- protolytic elimination of HF from TaF$_{5}$ + CH$_{3}$SH to form Ta(CH$_{3}$S)F$_{4}$ in the gas phase: collision-limit rate theory on PW6B95-D3(BJ)//ωB97X-D3(BJ) (remark: the same calculation in ωB97M-V missed its lab check on rates; no saddle was found, and the real rate may be far lower) log10 k$_{∞}$ at 100 °C (upper limit, k$_{∞}$ in cm³ molecule⁻¹ s⁻¹) -18.1, log10 k$_{∞}$ at 200 °C (upper limit, k$_{∞}$ in cm³ molecule⁻¹ s⁻¹) -16.4, log10 k$_{∞}$ at 300 °C (upper limit, k$_{∞}$ in cm³ molecule⁻¹ s⁻¹) -15.2, log10 k$_{∞}$ at 400 °C (upper limit, k$_{∞}$ in cm³ molecule⁻¹ s⁻¹) -14.4
- cubic La2O3 (space group Ia-3), interstitial Ru: DFT (r2SCAN) Q$_{Bader}$(Ru), q = +5 1.96 e, Q$_{Bader}$(Ru), q = +4 1.65 e, Q$_{Bader}$(Ru), q = +3 1.34 e, Q$_{Bader}$(Ru), q = +2 0.93 e, Q$_{Bader}$(Ru), q = +1 0.54 e, Q$_{Bader}$(Ru), q = 0 0.11 e